Simulation summary

N12 predicts that trigonal PbGeTeO<sub>6</sub>(11-20) in P312, No. 149 (10.2 Å thick) has an ionization energy of 7.09 eV.
GGA-PBEsol predicts that rhombohedral Cs<sub>3</sub>InF<sub>4</sub> in R3m, No. 160 has an elastic constant C44 of 9.75 GPa, a Poisson's ratio (Hill average) of 0.317, a longitudinal speed of sound in a polycrystal of 2.630 km/s, a transverse speed of sound in a polycrystal of 1.362 km/s and an elastic Debye temperature of 153.8 K.
GGA-PBEsol predicts that orthorhombic Nb<sub>3</sub>Rh<sub>2</sub>Cu<sub>2</sub>Al in Pmm2, No. 25 has a density of states within about 0.4 eV of the Fermi level of 0.716 states/eV per atom.
BEEF-vdW gives NiAs-type magnesium selenide(11-20) (11.5 Å thick) an ionization energy of 6.13 eV.
GGA-PBEsol gives the (110) surface of Zr4WZn3 in P4/mmm (7.1 Å film) a surface energy of 1.94 J/m2.
PBEsol+DMFT predicts that trigonal VSn<sub>3</sub>Se<sub>8</sub> in P-3m1, No. 164 has a largest lasting moment of a d shell in the paramagnet of 1.354 μB, a largest instantaneous moment of a d shell of 2.102 μB and a mass enhancement of the quasiparticles of 1.986.
r2SCAN meta-GGA gives tetragonal NpOSe(100) in P4/nmm, No. 129 (9.5 Å thick) a net moment of 1.00 μB/atom.
HSE12s predicts that rhombohedral RbAmO<sub>2</sub>F<sub>2</sub> in R-3m, No. 166 has a largest spin moment on one atom of 3.592 μB.
GGA-PBEsol gives a neutral arsenic-site vacancy (V(As)) in As1 Cs1 P2 Zn4 in P4/mmm (32-atom supercell) (remark: doubtful: the moment doesn't fit the electron count, so bands are partly filled on this k-mesh) a net spin moment of the cell of 0.669 μB and a largest spin moment on one atom of 0.022 μB.
PET-MAD-S 1.6 (machine-learned potential) predicts that monoclinic TaAu<sub>5</sub> in C2/m, No. 12 has a bulk modulus of 127 GPa.
HISS predicts that monoclinic CdHgZnSe<sub>3</sub> in Cm, No. 8 has a calculated smallest direct gap of 1.431 eV.
r2SCAN+D3(BJ) gives orthorhombic ruthenium diboride a density of states within about 0.4 eV of the Fermi level of 0.227 states/eV per atom.
r2SCAN meta-GGA predicts that a neutral missing Ru atom (site 1 of 3) in tetragonal Ru<sub>3</sub>IrCu<sub>2</sub>Al<sub>6</sub> in P4mm, No. 99 (supercell size: 48 atoms) has a density of states within about 0.4 eV of the Fermi level of 0.368 states/eV per atom.
GGA-PBEsol predicts that orthorhombic PbSn<sub>2</sub>Te<sub>3</sub>(100) in Immm, No. 71 (9.0 Å thick) has an electron affinity of 3.98 eV.
PET-OMAD-S (machine-learned potential) gives a Sc-on-Hf substitution in orthorhombic HfTe<sub>5</sub> (hafnium pentatelluride) in Cmcm, No. 63 (site fraction 1/6) (remark: doubtful: it includes the strain energy of another functional's geometry) a substitution energy of -0.30 eV.
DFT-LDA gives tetragonal TaRuCu<sub>2</sub>(100) in I4/mmm, No. 139 (9.1 Å thick) (remark: doubtful: it includes the strain energy of another functional's geometry) a surface energy of 2.90 J/m2.
r2SCAN+rVV10 gives a neutral missing Au atom in hexagonal Pd<sub>2</sub>Au<sub>3</sub>AgIn<sub>3</sub> in P-62m, No. 189 (vs. pure elements, 27 atoms/cell) a defect formation energy of 0.41 eV.
MGGAC predicts that trigonal Hf<sub>4</sub>CN<sub>3</sub>(10-10) in P-3m1, No. 164 (13.6 Å thick) has a calculated band gap of 0.00 eV.
HSE06 hybrid DFT predicts that a slab model of the (10-10) surface of LuAgSn (thickness ~8 Å, Au replacing the outermost Ag atoms) has a work function of 4.72 eV.
rSCAN gives hexagonal FrMnCl<sub>3</sub> in P6<sub>3</sub>/mmc, No. 194 a largest spin moment on one atom of 4.509 μB.
rev-vdW-DF2 gives neutral antisite Nb on the Mo sublattice in cubic Nb<sub>6</sub>MoSn in Pm-3, No. 200 (supercell size: 32 atoms) a density of states within about 0.4 eV of the Fermi level of 0.769 states/eV per atom.
PET-MAD-S 1.6 (machine-learned potential) predicts that trigonal HfPd<sub>2</sub>P<sub>2</sub> in P-3m1, No. 164 (remark: without LO-TO splitting) has a top optical phonon of 302 cm-1.
HSE06 hybrid DFT predicts that the (110) surface of SrCa3Zn2 in P4mm (7.9 Å film) has a calculated band gap of 0.00 eV.
DD-r2SCANH predicts that a Bi-on-Te substitution in orthorhombic Cs<sub>2</sub>TeOF<sub>4</sub> in Cmcm, No. 63 (site fraction 1/4) (remark: doubtful) has a calculated widest gap near the Fermi level of 6.613 eV.